Computed values

We ran r2SCAN with HSE06 band edges on a N-for-O substitution in TiSn3O8 in Immm (Wyckoff site 4h, x = 0, y = 0.2, z = 0.5) and found that its no. of unpaired e⁻ (charge +3) is 0.00, its no. of unpaired e⁻ (charge +2) is 1, its no. of unpaired e⁻ (charge +1) is 0.00, its no. of unpaired e⁻ (charge 0) is 1 and its no. of unpaired e⁻ (charge -1) is 0.00.
When interstitial H in Sr2TiO(PO4)2 in Cc is calculated with r2SCAN with HSE06 band edges (remark: further charges may be stable), the no. of unpaired e⁻ (charge +1) is 0.00 and the no. of unpaired e⁻ (charge 0) is 1.